{"compound": "initially bare Al(110), after adsorbing 8.9 S per nm²", "system": "0.90 nm² cell", "method": "r2SCAN+rVV10", "remark": "a rebuilt layer, which a real surface needn't reach; from a provisional projection", "mean S-Al ICOHP for added sulfur bonded to 3 Al [eV]": -4.53, "mean ICOBI per S–Al bond, added S with 3 Al neighbors": 0.66}
{"compound": "single W adatom on a single pseudomorphic layer of Rh on Ru(0001)", "method": "transition-state theory on r2SCAN+rVV10", "remark": "not checked against measurements; the added element's arrangement is assumed", "hop frequency per pathway in the easiest direction at 25 °C [s⁻¹]": 460, "hop frequency per pathway in the easiest direction at 100 °C [s⁻¹]": 43000, "hop frequency per pathway in the easiest direction at 250 °C [s⁻¹]": 7.5e+06, "hop frequency per pathway in the easiest direction at 400 °C [s⁻¹]": 1.3e+08}
{"compound": "a-InGaZnO (In:Ga:Zn = 1:1:2)", "system": "Ga atom (bonded to 4 O; 3.99 Å from the defect) at an O vacancy (charge +2; the missing O was bonded to 1 In, 1 Ga and 2 Zn; nearest metals Zn at 2.4 Å, In at 2.4 Å, Zn at 2.6 Å, Ga at 2.8 Å and Ga at 3.6 Å)", "method": "DFT (r2SCAN)", "remark": "such values missed their lab check; a learned potential made the glass; includes a lasting rearrangement of the glass", "⁷¹Ga quadrupolar coupling constant C_Q [MHz]": 10.6, "quadrupolar asymmetry": 0.48}
{"compound": "non-crystalline InGaZnO4 formed by cooling at 3 kelvin per picosecond", "system": "O atom (bonded to 2 In, 1 Ga and 1 Zn; 2.70 Å from the defect) at an O vacancy holding one H (charge -1; as H on metal; the missing O was bonded to 2 Ga and 1 Zn; nearest metals Zn at 1.4 Å, Ga at 1.4 Å, Ga at 2.0 Å, Zn at 3.4 Å and Zn at 3.7 Å)", "method": "HSE06 on r2SCAN geometries", "remark": "such values missed their lab check; a learned potential made the glass; it may ionize in a larger cell; metals trap two of the electrons, and in HSE06 such forms are almost never as stable as charge +1", "¹⁷O quadrupole coupling constant (C_Q) [MHz]": 2.66}
{"compound": "amorphous TiO2 with 4.1 OH/nm²", "system": "reaction O-[C6H11]* + MoCl5 → O-MoCl4* + [C6H11]Cl at a full inhibitor layer of 3-hexyne (bound by hexyne + H* → C6H11*; 2.7 per nm²), supercell area of 1.46 nm²", "method": "optB88-vdW//r2SCAN+rVV10", "remark": "not checked against measurements; an unconfirmed saddle; one patch of a glass that a learned potential made", "transition-state energy referenced to the reactants at infinite separation [eV]": 0.23, "activation energy from the adsorbed state [eV]": 1.24}
{"compound": "single Zn adatom on clean TiN(100)", "method": "transition-state theory on RPBE with r2SCAN+rVV10's prefactor", "remark": "the same calculation in r2SCAN+rVV10 missed its lab check on barriers; the program warned about an electronic state; only a scale, as the barrier is under 3 kT", "hop frequency per pathway in the easiest direction at 25 °C [s⁻¹]": 3.9e+11, "hop frequency per pathway in the easiest direction at 100 °C [s⁻¹]": 4.4e+11, "hop frequency per pathway in the easiest direction at 250 °C [s⁻¹]": 5.2e+11, "hop frequency per pathway in the easiest direction at 400 °C [s⁻¹]": 5.7e+11}
{"compound": "gas-phase reaction Si(vinyl)4 → SiH(vinyl)3 + C2H2", "method": "CCSD(T)//PBE0-D3(BJ)", "remark": "not checked against measurements", "enthalpy of activation at 298 K (one step) [kJ mol⁻¹]": 378.8}
{"compound": "zircon (O4SiZr)", "system": "Si vacancy, charge -3, spin 1/2, about Cs symmetry, nucleus: Zr with 8 O at 2.06 to 2.27 Å, 2.06 Å from the atom with the most spin", "method": "DD-PBE0 on HSE06 geometries", "remark": "this charge is never the stable one; the isotropic part is numerically unsure by about 3 MHz; the isotropic part lacks core polarization", "a_iso(⁹¹Zr) [MHz]": 2.90}